Simulation summary

tetragonal ZrTiNbN3 (I4mm, tetragonal), neutral nitrogen-site vacancy (next to 1 Nb, 4 Ti and 1 Zr), -1% biaxial strain in the (001) plane, 30-atom supercell
functional: GGA-PBE
mean radial shift ⟨Δr⟩ of the defect's first neighbours (negative if inward): 0.093 Å
largest displacement of a host atom: 0.109 Å

rhombohedral InGa3S6 (R3, rhombohedral), neutral antisite indium on the gallium sublattice (site 3 of 3), 30-atom host supercell
functional: GGA-PBE
mean radial shift ⟨Δr⟩ of the defect's first neighbours (negative if inward): 0.106 Å
largest displacement of a host atom: 0.130 Å

rhombohedral SbFeO3 (R3m, rhombohedral), neutral iron-site vacancy, 30-atom host supercell
functional: GGA-PBEsol
mean radial shift ⟨Δr⟩ of the defect's first neighbours (negative if inward): 0.175 Å
largest displacement of a host atom: 0.268 Å

rhombohedral GaAl4PAs4 (R3m, rhombohedral), neutral arsenic-site vacancy (site 2 of 4), 40-atom host supercell
functional: GGA-PBE
mean radial shift ⟨Δr⟩ of the defect's first neighbours (negative if inward): -0.177 Å
largest displacement of a host atom: 0.505 Å

rhombohedral RuCuAl4 (R-3m, rhombohedral), neutral copper-site vacancy, 24-atom host supercell
functional: GGA-PBEsol
mean radial shift ⟨Δr⟩ of the defect's first neighbours (negative if inward): -0.007 Å
largest displacement of a host atom: 0.015 Å

monoclinic InGa3AlSb5 (Cm, monoclinic), neutral antimony-site vacancy (next to 1 Al and 3 Ga), 30-atom host supercell
functional: GGA-PBE
mean radial shift ⟨Δr⟩ of the defect's first neighbours (negative if inward): -0.336 Å
largest displacement of a host atom: 0.675 Å

C40 CrSi2, neutral antisite silicon on the chromium sublattice, 27-atom host supercell
functional: GGA-PBEsol
mean radial shift ⟨Δr⟩ of the defect's first neighbours (negative if inward): 0.027 Å
largest displacement of a host atom: 0.201 Å

monoclinic Hf2ZrTiSi4 (Pm, monoclinic), neutral hafnium-site vacancy (site 1 of 2), 32-atom host supercell
functional: GGA-PBEsol
mean radial shift ⟨Δr⟩ of the defect's first neighbours (negative if inward): -0.069 Å
largest displacement of a host atom: 0.102 Å

trigonal W2SSe3 (P3m1, trigonal), neutral antisite sulfur on the tungsten sublattice (next to 3 S and 3 Se), 24-atom host supercell
functional: rev-vdW-DF2
mean radial shift ⟨Δr⟩ of the defect's first neighbours (negative if inward): 0.089 Å
largest displacement of a host atom: 0.158 Å

trigonal TiSnSe4 (P3m1, trigonal), neutral selenium-site vacancy (site 3 of 4), 24-atom host supercell
functional: rVV10
mean radial shift ⟨Δr⟩ of the defect's first neighbours (negative if inward): 0.023 Å
largest displacement of a host atom: 0.171 Å

tetragonal Cu3Au5 (I4/mmm, tetragonal), neutral antisite gold on the copper sublattice (next to 8 Au and 4 Cu), 32-atom host supercell
functional: GGA-PBEsol
mean radial shift ⟨Δr⟩ of the defect's first neighbours (negative if inward): 0.048 Å
largest displacement of a host atom: 0.073 Å

cubic PdSe2 (Pa-3, cubic), neutral palladium-site vacancy, 24-atom host supercell
functional: GGA-PBE
mean radial shift ⟨Δr⟩ of the defect's first neighbours (negative if inward): 0.040 Å
largest displacement of a host atom: 0.070 Å

hP12-WB2 (P63/mmc), neutral B vacancy (site 2 of 3), 48-atom cell
functional: GGA-PBE
mean radial shift ⟨Δr⟩ of the defect's first neighbours (negative if inward): -0.053 Å
largest displacement of a host atom: 0.053 Å

tetragonal IrRhAl2 (P4/mmm, tetragonal), neutral aluminum-site vacancy, 32-atom host supercell
functional: r²SCAN
mean radial shift ⟨Δr⟩ of the defect's first neighbours (negative if inward): 0.013 Å
largest displacement of a host atom: 0.068 Å

orthorhombic HfZr2TiO8 (Cmmm, orthorhombic), neutral antisite titanium on the zirconium sublattice, 24-atom host supercell
functional: GGA-PBEsol
mean radial shift ⟨Δr⟩ of the defect's first neighbours (negative if inward): -0.085 Å
largest displacement of a host atom: 0.162 Å

orthorhombic MoReS2Te2 (Imm2, orthorhombic), neutral tellurium-site vacancy (next to 2 Mo and 1 Re), 24-atom host supercell
functional: r²SCAN
mean radial shift ⟨Δr⟩ of the defect's first neighbours (negative if inward): 0.073 Å
largest displacement of a host atom: 0.118 Å

rhombohedral Mg2GeSiO6 (R3, rhombohedral), neutral magnesium-site vacancy (site 2 of 2), 40-atom host supercell
functional: GGA-PBEsol
mean radial shift ⟨Δr⟩ of the defect's first neighbours (negative if inward): 0.078 Å
largest displacement of a host atom: 0.127 Å

rhombohedral Sn2SO3 (R-3m, rhombohedral), neutral antisite sulfur on the tin sublattice (6-fold site), 24-atom host supercell
functional: r²SCAN
mean radial shift ⟨Δr⟩ of the defect's first neighbours (negative if inward): 0.004 Å
largest displacement of a host atom: 0.515 Å

orthorhombic K2SbNbO6 (Pmm2, orthorhombic), neutral antisite potassium on the antimony sublattice, 40-atom host supercell
functional: GGA-PBEsol
mean radial shift ⟨Δr⟩ of the defect's first neighbours (negative if inward): 0.265 Å
largest displacement of a host atom: 1.489 Å

orthorhombic Re2MoO9 (Cmmm, orthorhombic), neutral oxygen-site vacancy (site 4 of 4), 24-atom host supercell
functional: GGA-PBE
mean radial shift ⟨Δr⟩ of the defect's first neighbours (negative if inward): 0.104 Å
largest displacement of a host atom: 0.104 Å

rhombohedral Zr3NbC4 (R-3m, rhombohedral), neutral zirconium-site vacancy (site 1 of 2), 32-atom host supercell
functional: GGA-PBEsol
mean radial shift ⟨Δr⟩ of the defect's first neighbours (negative if inward): 0.074 Å
largest displacement of a host atom: 0.080 Å

tetragonal PbS2 (I4/mcm, tetragonal), neutral lead-site vacancy, 24-atom host supercell
functional: GGA-PBEsol
mean radial shift ⟨Δr⟩ of the defect's first neighbours (negative if inward): 0.025 Å
largest displacement of a host atom: 0.251 Å

CdZn2O3 (Cmc21), neutral Cd vacancy, 24-atom cell
functional: r²SCAN
mean radial shift ⟨Δr⟩ of the defect's first neighbours (negative if inward): 0.118 Å
largest displacement of a host atom: 0.414 Å

rhombohedral Y2ScAlO6 (R3, rhombohedral), neutral antisite scandium on the yttrium sublattice (site 2 of 2), 40-atom host supercell
functional: r²SCAN
mean radial shift ⟨Δr⟩ of the defect's first neighbours (negative if inward): -0.090 Å
largest displacement of a host atom: 0.159 Å

tetragonal Mg2SnSiN4 (I-4, tetragonal), neutral magnesium-site vacancy (site 2 of 2), 32-atom host supercell
functional: GGA-PBEsol
mean radial shift ⟨Δr⟩ of the defect's first neighbours (negative if inward): 0.198 Å
largest displacement of a host atom: 0.200 Å

w-BN, neutral nitrogen-site vacancy, 36-atom host supercell
functional: GGA-PBEsol
mean radial shift ⟨Δr⟩ of the defect's first neighbours (negative if inward): 0.032 Å
largest displacement of a host atom: 0.091 Å

tetragonal MnZn3 (P4/mmm, tetragonal), neutral manganese-site vacancy, 32-atom host supercell
functional: GGA-PBE
mean radial shift ⟨Δr⟩ of the defect's first neighbours (negative if inward): -0.030 Å
largest displacement of a host atom: 0.056 Å

AlInGa2S6 (R3), neutral In-on-Ga antisite (site 1 of 2), 30-atom cell
functional: LDA
mean radial shift ⟨Δr⟩ of the defect's first neighbours (negative if inward): 0.107 Å
largest displacement of a host atom: 0.138 Å

rhombohedral RuPdSi4 (R-3m, rhombohedral), neutral silicon-site vacancy (4-fold site), 24-atom host supercell
functional: r²SCAN
mean radial shift ⟨Δr⟩ of the defect's first neighbours (negative if inward): 0.013 Å
largest displacement of a host atom: 0.510 Å

rhombohedral InAl3O6 (R3, rhombohedral), neutral antisite indium on the aluminum sublattice (site 2 of 3), 40-atom host supercell
functional: GGA-PBEsol
mean radial shift ⟨Δr⟩ of the defect's first neighbours (negative if inward): 0.152 Å
largest displacement of a host atom: 0.225 Å

orthorhombic VOCl (Pmmn, orthorhombic), neutral vanadium-site vacancy, +1.5% biaxial strain in the (001) plane, 24-atom supercell
functional: rVV10
mean radial shift ⟨Δr⟩ of the defect's first neighbours (negative if inward): 0.165 Å
largest displacement of a host atom: 0.242 Å

CdI2-type PtSe2, neutral antisite selenium on the platinum sublattice, -2% biaxial strain in the (0001) plane, 27-atom supercell
functional: PBE+D3(BJ)
mean radial shift ⟨Δr⟩ of the defect's first neighbours (negative if inward): 0.112 Å
largest displacement of a host atom: 0.115 Å